Calculated properties

1. CdCl6Na2Pb (R3, no. 146), Ag on the Na site (Ag_{Na}) (site 1 of 2), 1 in 8: DFT-LDA calculated max. energy gap near EF 2.658 eV, calculated energy gap between occupied and unoccupied states 2.658 eV